Computed values

diffusion of the Si self-interstitial along the coincidence interface of C54 TiSi2(001) with N-terminated wurtzite AlN(000-1), supercell of 4:9 surface unit cells, 0.1° in-plane rotation, 2.5% and 1.9% strain applied to AlN, indexed with a < b < c by r2SCAN (remark: this method missed its lab check; an idealized interface) -> E_seg relative to the same defect in bulk TiSi₂ (negative = bound) -2.94 eV